Computed values

diamond cubic silicon (space group Fd-3m, No. 227), Zn substitutional, charge 0, spin 1, about C3v symmetry, nucleus: Si with 4 Si at 2.36 to 2.37 Å, 5.94 Å from the atom with the most spin, mean of 6 alike by r2SCAN on HSE06 geometries (remark: the ground state is unsure; sensitive to the k-mesh) → atomic spin population (Voronoi partitioning) 0.032 electrons
monoclinic hafnium oxide (space group P21/c, No. 14), O monovacancy, charge -1, spin 1/2, on the O site with 4 Hf at a mean 2.20 Å, about C1 symmetry, nucleus: Hf with 6 O at 2.02 to 2.29 Å, 3.27 Å from the atom with the most spin by DD-PBE0 on HSE06 geometries → atomic spin population (Voronoi partitioning) 0.104 electrons
4H-silicon carbide, Co at an interstitial site, 4H polytype, charge 0, spin 1/2, about Cs symmetry, nucleus: Si with 4 C at 1.87 to 1.99 Å and 1 Co at 2.22 Å, 2.22 Å from the atom with the most spin, mean of 2 alike by r2SCAN on HSE06 geometries (remark: this charge is never the stable one) → atomic spin population (Voronoi partitioning) 0.012 electrons